r2SCAN run on amorphous InGaZnO4 (cooled at 3 K/ps), Ga atom (bonded to 4 O; 2.90 Å from the defect) at an O vacancy holding one H (charge -1; as H on metal; the missing O was bonded to 2 In, 1 Ga and 1 Zn; nearest metals Zn at 1.7 Å, Ga at 1.7 Å, In at 2.0 Å, In at 2.3 Å and Zn at 3.2 Å) (remark: not checked against measurements; a learned potential made the glass; it may ionize in a larger cell; metals trap two of the electrons, and in HSE06 such forms are almost never as stable as charge +1; without the cell's charged background, about 0.2 eV higher per unit of positive charge; with the core hole its sign may differ) finished: initial-state Ga 1s core-level binding energy shift relative to the Ga average in the defect-free film = -0.29 eV, ΔEB(Ga 1s, initial state) with respect to the same site in the defect-free cell = -0.29 eV
transition-state theory on r2SCAN+rVV10 run on amorphous Si3N4 with 4.3 NH2 and 4.3 NH per 100 Å² of surface, tetrakis(dimethylamido)hafnium adsorbed on a full inhibitor layer of CF3COOH (bound by CF3COOH + NH2* → C2O2F3* + NH3; 3.4 per nm²), 1.16 nm² surface unit cell (remark: not checked against measurements; one patch of a glass that a learned potential made; the slab has a lower form; with estimated vibrations) finished: Arrhenius E_des for intact molecular desorption at 250 °C = 0.76 eV, log10 of the attempt frequency for molecular desorption in s⁻¹ at 250 °C = 19.1, log10 of the rate constant for non-dissociative desorption in s⁻¹ at 150 °C = 10.1, log10 of the rate constant for non-dissociative desorption in s⁻¹ at 250 °C = 11.8, log10 of the rate constant for non-dissociative desorption in s⁻¹ at 350 °C = 13.0
HSE06+rVV10 on r2SCAN+rVV10 geometries run on single Fe atom on S-deficient freestanding monolayer 1T-PtS2, with a closest pair of S atoms removed from the top and bottom surfaces, landing site, 46 atoms in the sheet supercell finished: highest occupied level relative to vacuum on the atom side = -5.81 eV, LUMO energy relative to the vacuum level on the atom's side = -4.81 eV
r2SCAN+rVV10 run on Ga/Nb-codoped ZrO2 in the antipolar Pbca phase, 12.5 cation% Ga and 12.5 cation% Nb, cell and ions relaxed to zero stress, single Zr24Ga4Nb4O64 SQS cell finished: effective coordination number around O = 3.3, average bond distance of O to its bonded neighbors = 2.112 Å